clean Mo(110), surface Mo atom (bonded to 10 Mo, and to F of the adsorbate; 0.1 Å above the adsorbate-free surface's top heavy atom) beside reacted SiMe3F (split into C2H6FSi (on Mo) and CH3 (on Mo)), coverage 0.89 per nm² by PBEsol ΔSCF on r²SCAN+rVV10 geometries (remark: its lab check passed, but had no case like this; other products may be lower) → EB(Mo 3d5/2) (EF = 0, calibrated to one experimental line) 227.84 eV, Mo 3d5/2 chemical shift referenced to the substrate's own Mo 3d5/2 line -0.05 eV